First-principles data

Calculations on Be$_4$Si$_3$CN$_8$ (C2) (uniaxial strain ∥ [001]: -3.6%) with r²SCAN+D3(BJ) yield an energy relative to the unstrained cell of 18.02 meV/atom and a uniaxial stress, positive in tension of -20.56 GPa.

Calculations on CsCoS$_2$ (cesium cobalt sulfide) (Immm) (uniaxial strain ∥ [001]: -1.2%) with MACE-MPA-0 (machine-learned potential) (remark: doubtful: it relaxed to a cell whose proportions differ from the given one's by over 8%) yield an energy relative to the unstrained cell of 0.166 meV/atom and a uniaxial stress, positive in tension of -0.150 GPa.

Calculations on stannite-type Cu$_2$ZnSnSe$_4$ (-1% (110) biaxial strain) with LDA yield an energy relative to the unstrained cell of 1.747 meV/atom and a mean in-plane stress, positive in tension of -1.206 GPa.

Calculations on MgBiO$_3$ (magnesium bismuth oxide) (R$\bar{3}$) (+1% (10$\bar{1}$0) biaxial strain) with r²SCAN+D4 yield an energy relative to the unstrained cell of 2.053 meV/atom and a mean in-plane stress, positive in tension of 2.439 GPa.